Calculated properties

[GGA-PBEsol] (101)-oriented alpha-cristobalite SiO2 with 4.9 Q3 Si-OH surface sites per nm², band of the O-H stretch of weakly hydrogen-bonded OH bonded to Si (the lower in wavenumber of 2 such; one mode per cell) at the reacting site before the step O-H* + InMe3 → O-InMe2* + CH4, 1.6 nm² supercell: mean length of the stretching bonds = 0.984 Å